First-principles data

| compound | symmetry | system | functional | remark | result |
|---|---|---|---|---|---|
| SrHfO$_{3}$ | Cmcm, no. 63 | Gd substitutional on Sr (4-fold site), 1 in 8 | PBEsol+U | doubtful | net spin moment of the cell 7.148 μB; largest spin moment on one atom 6.889 μB |
| Mg2CrCo3S8 | R-3m | neutral S-on-Mg antisite, 28-atom cell | PBEsol+SOC | not the ground state; doubtful: the moment doesn't fit the electron count, so bands are partly filled on this k-mesh | net spin moment of the cell 6.13 μB; largest spin moment on one atom 2.759 μB; largest orbital moment on one atom, in size 0.022 μB |
| Sr$_{2}$Ti$_{3}$O$_{8}$ | C2/m, no. 12 | In substitutional on Ti (site 2 of 2), 1 in 6 | r2SCAN | - | net spin moment of the cell 1 μB; largest spin moment on one atom 0.472 μB |
| Cs2GeSe3 | C2/m | Sb substituting for Se (site 1 of 3), 1 in 18 | PBEsol | - | net spin moment of the cell 1 μB; largest spin moment on one atom 0.317 μB |
| LuVO4 | C2/c | Se substituting for V, 1 in 4 | r2SCAN | - | net spin moment of the cell 1 μB; largest spin moment on one atom 0.259 μB |
| CrN$_{2}$ | P-6m2, no. 187 | neutral N self-interstitial, 36-atom cell | PBEsol | doubtful: the moment doesn't fit the electron count, so bands are partly filled on this k-mesh | net spin moment of the cell 0.852 μB; largest spin moment on one atom 0.135 μB |
| cesium tetrachloroplatinate(II) | #123 | neutral Cl vacancy defect, 28-site supercell | r2SCAN+rVV10 | - | net spin moment of the cell 1 μB; largest spin moment on one atom 0.522 μB |
| epsilon-InSe | - | Cr substitutional on In (site 1 of 2), 25% Cr | r2SCAN+rVV10 | doubtful: the moment doesn't fit the electron count, so bands are partly filled on this k-mesh | net spin moment of the cell 3.51 μB; largest spin moment on one atom 3.329 μB |
| ScOCl | - | Te substituting for Cl in a sheet, 1 in 8 | r2SCAN | - | net spin moment of the cell 1 μB; largest spin moment on one atom 0.606 μB |
| K$_{4}$NaAt$_{5}$ | R-3m, no. 166 | Se substitutional on At (site 2 of 3), 1 in 15 | rMS-RPBEl | - | net spin moment of the cell 1 μB; largest spin moment on one atom 0.505 μB |
| wolframite-type MgMoO$_{4}$ | P2/c, no. 13 | Ag substitutional on Mg, 1 in 4 | r2SCAN | - | net spin moment of the cell 1 μB; largest spin moment on one atom 0.463 μB |
| Pb$_{2}$As$_{3}$O$_{6}$Br | P2$_{1}$/m, no. 11 | Sn substitutional on As (site 1 of 3), 1 in 12 | r2SCAN+rVV10 | - | net spin moment of the cell 1 μB |
| Li$_{3}$MnO$_{4}$ | Pmn2$_{1}$, no. 31 | F substitutional on O (site 1 of 3), 12.5% F | SOGGA | - | net spin moment of the cell 5 μB; largest spin moment on one atom 2.559 μB |
| rhombohedral Ba$_{2}$BiTaO$_{6}$ | - | Zn substitutional on Ta, 1 in 4 | r2SCAN | doubtful | net spin moment of the cell 0.333 μB; largest spin moment on one atom 0.034 μB |
| Cd$_{3}$Hg$_{2}$S$_{4}$Te | Imm2, no. 44 | neutral Te on the Hg site (next to 4 S), 30-atom cell | r2SCAN | - | net spin moment of the cell 2 μB; largest spin moment on one atom 0.690 μB |
| KPbIrH$_{6}$ | P3m1, no. 156 | neutral vacant K site, 72-atom cell | TASK | - | net spin moment of the cell 1 μB; largest spin moment on one atom 0.162 μB |
| Ca$_{4}$LaB$_{3}$O$_{10}$ | Cm, no. 8 | Cl substitutional on O (site 2 of 6), 1 in 20 | PBEsol+D3(BJ) | - | net spin moment of the cell 1 μB; largest spin moment on one atom 0.513 μB |
| kesterite-type Cu2ZnGeS4 | - | nickel atom occupying a copper lattice site (Ni_Cu) (site 2 of 2), Ni doping level: 25% | vdW-DF-C09 | - | net spin moment of the cell 1 μB; largest spin moment on one atom 0.733 μB |
| InCuFe$_{2}$Se$_{4}$ | I-42m, no. 121 | neutral In self-interstitial, 32-atom cell | r2SCAN+rVV10 | doubtful: the moment doesn't fit the electron count, so bands are partly filled on this k-mesh | net spin moment of the cell 0.871 μB; largest spin moment on one atom 3.335 μB |
| Cu3Au-type CrPt$_{3}$ | - | Hf substitutional on Pt, 1 in 24 | HSE06 | doubtful | net spin moment of the cell 29.12 μB |
| calcite-type FeBO$_{3}$ | - | neutral B self-interstitial, 40-atom cell | PBEsol | doubtful | net spin moment of the cell 0.394 μB; largest spin moment on one atom 3.769 μB |
| In$_{5}$GaP$_{3}$As$_{3}$ | Pm, no. 6 | Mg substitutional on In (site 2 of 5), 1 in 10 | r2SCAN+rVV10 | doubtful | net spin moment of the cell 0.333 μB; largest spin moment on one atom 0.050 μB |
| TeO$_{3}$ | R-3c, no. 167 | Au substitutional on Te, 25% Au | vdW-DF-cx | - | net spin moment of the cell 1 μB; largest spin moment on one atom 0.109 μB |
| AgCdAlTe$_{3}$ | Cm, no. 8 | Ga substitutional on Cd, 1 in 6 | HSE06 | doubtful | net spin moment of the cell 0.500 μB; largest spin moment on one atom 0.127 μB |